Simulation summary

Crystal & Case & Functional & Result \\
\hline
gaseous TaCpCl4⁺ & doublet, cation of: tetrachloro(cyclopentadienyl)tantalum & ωB97X-D3(BJ) & shortest central atom–ligand distance d(Ta–C) 2.376 Å; longest centre–ligand distance r_max(Ta–C) 2.400 Å; shortest central atom–ligand distance d(Ta–Cl) 2.264 Å; longest centre–ligand distance r_max(Ta–Cl) 2.450 Å; smallest Cl–Ta–Cl bond angle 62 deg; largest Cl–Ta–Cl bond angle 134 deg \\
gaseous TaH3Cp2 & - & PBE0-D3(BJ) & shortest center-to-ligand Ta-C bond length 2.372 Å; longest Ta–C distance, centre to ligand 2.39 Å; shortest center-to-ligand Ta-H bond length 1.741 Å; longest Ta–H distance, centre to ligand 1.755 Å; IAO partial charge of the central Ta atom 0.73 e; atoms-in-molecules (AIM) charge of the central Ta 1.89 e \\